DFT results

Crystal & Symmetry & Case & Method & Mode kinetic energy fraction on the defect N & Fraction of the mode's kinetic energy on a Si atom 1.82 Å from the defect's N atom (larger fraction of 2 such atoms) & Squared amplitude of the normalized mass-weighted eigenvector on a nearby C atom (larger value of 2 such atoms) & Kinetic energy fraction of the mode localized on the smaller contributor of the 2 Si neighbors at 1.82 Å from the defect N & Fractional contribution of a nearby carbon atom to the kinetic energy of the mode (lesser of 2 such contributions) & Angle between the c axis and the displacement of the defect N atom [degrees] \\
\hline
4H-SiC & P63mc & N on C's site next to S on C's site, 4H polytype, charge +1, Cs symmetry, local vibrational mode: the highest of 2, in a phonon gap & r2SCAN meta-GGA & 0.48 & 0.09 & 0.09 & 0.08 & 0.07 & 88 \\